compound & space group & case & observed & method & theoretical maximum gap around the Fermi energy [eV] & theoretical highest occupied to lowest unoccupied eigenvalue gap [eV] \\
\hline
chalcopyrite silver indium sulfide & - & Si substitutional on Ag (Si$_{Ag}$), site fraction 1/10 & undoped AgInS2 (chalcopyrite, I-42d): band gap = 1.9 eV & AM05 & 0.609 & 0.000 \\
orthorhombic Cd$_6$SSe$_2$Te$_3$ & No. 25 & neutral S self-interstitial (S$_{i}$), 24-atom supercell & - & DD-RSH-CAM & 1.844 & 1.844 \\